Simulation summary

## a-SiO₂ slab with 4.1 surface OH per nm², reaction Ru(chd)(CO)3 → Ru(chd)(CO)2* + CO (Ru(chd)(CO)3 = tricarbonyl(1,3-cyclohexadiene)ruthenium) at a full inhibitor layer of butylphosphonic acid (bound by BuPO3H2 + OH* → PC4H10O3* + H2O; 3.4 per nm²), 1.45 nm² cell, gas at 10 Pa
transition-state theory on ωB97M-V//r²SCAN+rVV10 results
remark: not checked against measurements; from a constrained structure, not a true saddle; one patch of a glass that a learned potential made; the slab has a lower form; with estimated vibrations
log10 of the rate constant of the reaction from the adsorbed state in s⁻¹ (250 °C): -24.7

## tetragonal (P42/nmc) phase of Hf₀.₅Zr₀.₅O₂ doped with Sr on 6.25% of cation sites, with 3.12% of the O sites vacant for charge compensation, clamped to the polar phase's (111) plane at 0% biaxial strain, in its own lowest orientation, one quasi-random Hf15Zr15Sr2O62 cell
r²SCAN+rVV10 results
remark: not checked against measurements; the tetragonal cell is distorted, and is tetragonal only on average
mean optical permittivity: 4.80

## the gas-phase dissociative electron attachment e⁻ + Se(tBu)Cl → Se(tBu) + Cl⁻
r²SCAN-D4//ωB97X-D3(BJ) results
remark: not checked against measurements
thermochemical threshold energy at 0 K: -0.80 eV

## reaction RhCp(CO)2(g) + 5/2 O3(g) → Rh(s) + 3/4 CpH(g) + CO2(g) + 9/4 CO(g) + 5/2 O2(g) + 1/4 H2O(g)
rev-vdW-DF2 results
remark: this method missed its lab check, putting depositions too far uphill
electronic reaction energy: -6.83 eV
reaction free energy with each gas at 1 bar (200 °C): -9.13 eV
reaction free energy with each gas at 1 bar (300 °C): -9.59 eV
reaction free energy with each gas at 1 bar (400 °C): -10.04 eV

## gaseous benzotriazole
ωB97M-V//ωB97X-D3(BJ) results
C 2p share of the orbital emptied by vertical ionization: 75 %
N 2p share of the orbital emptied by vertical ionization: 24 %
root-mean-square radius of the orbital emptied by vertical ionization: 2.0 Å

## Cl2 adsorbed on AlN(0001), with NH2 on three in four of the top Al atoms and NH3 on the rest, coverage 1.00 per nm², intact
RPBE-D3//r²SCAN+rVV10 results
remark: not checked against measurements; the slab has an unscreened polarization field
adsorption energy (negative if bound): -0.63 eV

## gas-phase reaction Mg(tBu)Cl → MgCl + tBu
a collision-limit estimate on CCSD(T)//PBE0-D3(BJ) results
remark: not checked against measurements
log10 of an upper bound on the high-pressure rate constant in s⁻¹ (200 °C): -3.9
log10 of an upper bound on the high-pressure rate constant in s⁻¹ (300 °C): 0.1
log10 of an upper bound on the high-pressure rate constant in s⁻¹ (400 °C): 2.9

## transition state for the gas-phase addition reaction MoO₂Cl₂ + NH₃ → Mo(NH₂O)(OH)Cl₂, singlet path, step 1 of 2
ωB97X-D3(BJ) results
remark: spin-contaminated
O-N Mayer bond order (additional bond between the two reactants): 0.72
total Hirshfeld charge on the first reactant's atoms: -0.48 e

## amorphous InGaZnO₄ quenched at 270 K/ps, In atom (bonded to 5 O; to 6 O without the defect; 2.36 Å from the defect) at an O vacancy (charge 0; the missing O was bonded to 1 In, 1 Ga and 1 Zn; nearest metals Zn at 1.3 Å, Ga at 2.0 Å, In at 2.4 Å, Ga at 3.2 Å and Ga at 3.5 Å)
HSE06 on r²SCAN geometries results
remark: such values missed their lab check, which had only other elements; a learned potential made the glass
quadrupole coupling C_Q of ¹¹⁵In: 223 MHz

## beta-silicon nitride (P6₃/m), silver at the silicon position, charge -3
r²SCAN results
Bader charge of N (mean over 3 atoms 2.1 Å from the defect's centre): -2.17 e
Bader charge of N (one atom 2.2 Å from the defect's centre): -2.19 e
Bader charge of Si (mean over 2 atoms 2.9 Å from the defect's centre): 3.08 e
Bader charge of Si (mean over 2 atoms 3.0 Å from the defect's centre): 3.08 e
Bader charge of N (one atom 3.1 Å from the defect's centre): -2.32 e
Bader charge of Si (mean over 2 atoms 3.1 Å from the defect's centre): 3.09 e

## amorphous SiBCN with 8% H (modelled as Si28B24N54C8H10), reaction B-C + HF → B-F + H-C of one molecule with one B-C bond, at one 1.78 Å bond picked as typical, with the attacked B bonded to 3 N and 1 C, and the leaving C to 3 B and 1 Si at angles of 81°, 94° and 122° to the bond
r²SCAN+rVV10 results
remark: the glass is a bond-switching model; this glass's gap and easiest reactions may be those of defects; the molecule splits at another bond first
zero-point correction to the reaction energy (from the free gas and the empty glass): 0.17 eV

## monoclinic hafnia (P2₁/c), aluminum at the hafnium position complexed with nitrogen at the oxygen position, charge +1, spin 1/2, on the O site with 3 Hf at a mean 2.08 Å, about C1 symmetry, nucleus: O with 3 Hf at 2.06 to 2.11 Å, 2.62 Å from the atom with the most spin
HSE06 results
remark: this charge is never the stable one
net p spin on the atom (in its PAW sphere): 0.012 electrons

## SiHCl3 adsorbed on Si(100)-(2×1), with one NH2 and one H on each dimer, and every NH2 on the same side of the row, coverage 0.85 per nm², intact
r²SCAN+rVV10 results
remark: distant slab atoms move, so it may depend on the cell's size
net Bader charge on the adsorbate: -0.06 e
vacuum level shift on adsorption: 1.07 eV

## clean RuAl(110) surface, reacted SiH3(NEt2) (split into C4H11NSi (on Al and Ru) and 2 × H (on Ru)), coverage 1.00 per nm²
r²SCAN on r²SCAN+rVV10 geometries results
remark: other products may be lower
work function with the adsorbate: 3.90 eV

## As occupying a single Si vacancy 2.6 Å below the MnP-type RhSi(011) surface with Si termination, axes b < a < c
rev-vdW-DF2 results
height of As above the clean surface's top atoms: -2.49 Å
displacement of As from the lattice site: 0.06 Å
distance from As to the nearest Rh: 2.42 Å
distance from As to the nearest Si: 2.74 Å
Bader charge of As: 0.23 e
largest displacement of a host atom: 0.19 Å

## product complex of the gas-phase reaction Ru(C6H6)(chd) + Si(O)(OSiH3)3 → Ru(cyclo[CH2CHCHCHCHCH])(C6H6) + Si(OH)(OSiH3)3, doublet; second reactant: a molecular model of a non-bridging oxygen, which is an Si-O radical; surface modeled: silica; chd: 1,3-cyclohexadiene
PW6B95-D3(BJ)//ωB97X-D3(BJ) results
remark: not checked against measurements
enthalpy at 298 K relative to the separated reactants: -204.7 kJ/mol